Simulation summary

Formula & Space group & Method & Result \\
\hline
cubic PtRhZn2 & Fm-3m & r2SCAN & fraction of incident solar radiation absorbed by a flat surface 41 %; localized surface plasmon resonance quality factor −ε1/ε2 at 532 nm 0.27; reflectivity at 532 nm 55 %; daylight transmittance at a film thickness of 10 nm 26 %; difference in reflectivity between polarization directions at a wavelength of 532 nm 0 points \\
hexagonal MgSc3 & P63/mmc & r2SCAN & average volume per atom 24.3 A^3/atom \\